Simulation summary

- tetragonal LaNi2B2C (space group I4/mmm), neutral vacant lanthanum site, under lanthanum-rich conditions: r2SCAN defect formation energy 4.48 eV
- orthorhombic Sc5Al2Te2 (space group Cmce), neutral vacant aluminum site, under aluminum-rich conditions: r2SCAN defect formation energy 2.57 eV
- D019 Fe3Sn (space group P63/mmc), neutral vacant tin site, under tin-rich conditions: r2SCAN defect formation energy 2.15 eV
- hexagonal CaP (space group P-62m), neutral vacant phosphorus site, 4h site at (1/3, 2/3, 0.2), P-rich conditions: r2SCAN defect formation energy 2.34 eV
- Pr2NiGa12 (space group P4/nbm), neutral Ni vacancy, Ni-rich: r2SCAN defect formation energy 1.74 eV
- hexagonal YTa7O19 (space group P-6c2), neutral vacant tantalum site, Ta-rich growth conditions, 12l position at fractional coordinates 0.03, 0.33, 0.16: r2SCAN defect formation energy 15.03 eV
- orthorhombic BaSn (space group Cmcm), neutral vacant barium site, under barium-rich conditions: r2SCAN defect formation energy 2.28 eV
- hexagonal FeGe, neutral vacant germanium site, 1a site (0, 0, 0), Ge-rich conditions: r2SCAN defect formation energy 1.44 eV
- tetragonal Pd5InSe (space group P4/mmm), neutral vacant palladium site, Pd-rich chemical potentials, position 4i, (x, y, z) = (0, 0.5, 0.28): r2SCAN defect formation energy 0.62 eV
- rutile MoO2 (space group P42/mnm), neutral Mo vacancy, Mo-rich: r²SCAN+U defect formation energy 5.02 eV
- orthorhombic Mg3VO4 (space group Cmmm), neutral vacant magnesium site, magnesium-rich environment, lattice site 4f at (x, y, z) = (0.25, 0.25, 0.5): r²SCAN+U defect formation energy 2.82 eV
- hexagonal BaGeTeO6 (space group P-6c2), neutral vacant barium site, under barium-rich conditions: r2SCAN defect formation energy 12.91 eV